Calculated properties

| Crystal | Space group | Functional | Result |
|---|---|---|---|
| MgSnGeTe₃ | P3m1 | HSE06 | calculated band gap Eg 0.3 eV |
| ScBi₃ | R-3m | r2SCAN+rVV10 | mass density 9.14 g cm⁻³; energy relative to competing phases 176 meV/atom; cohesive energy 3.22 eV atom⁻¹; electronic density of states at the Fermi level N(EF) 0.02 per eV per atom |
| Na₂LiPd₃ | R-3m | PBEsol, harmonic | PBEsol frequency of the lowest zone-center optical mode (imaginary given as negative) 79 1/cm; highest Γ-point phonon frequency without LO-TO splitting (PBEsol) 423 1/cm; PBEsol-calculated frequency of the lowest-lying cell-doubling phonon (negative for an unstable mode) 49 1/cm; largest imaginary phonon frequency from PBEsol (shown as negative, 0 if none) 0 1/cm; maximum lattice vibrational frequency at the PBEsol level 429 1/cm; PBEsol mean phonon frequency ⟨ω⟩ 170 1/cm |
| Ni3GeTe2 | P63/mmc | PBEsol | mean atomic volume 18 Å³ per atom |
| Li₂GeO₃ | Cmc2₁ | r2SCAN | ε∞ (r2SCAN) 2.86 |
| Li₄MoO₅ | P-1 | r2SCAN+rVV10 | mass density 3.90 g cm⁻³; cohesive energy 4.99 eV atom⁻¹ |
| TaSeS | P3m1 | LDA | mass density 8.49 g cm⁻³; electronic density of states at the Fermi level N(EF) 0.59 per eV per atom |
| K₃Sm(BO₃)₂ | Pnma | r2SCAN | mean atomic volume 15 Å³ per atom |